Calculated properties

TiGeO₄ (I4₁md) by rigid-ion Morse (force field) (remark: doubtful: the cell and its end members may not have kept one structure) -> ΔE_mix vs. P42/mnm GeO₂ and P42/mnm TiO₂ 11.58 meV atom⁻¹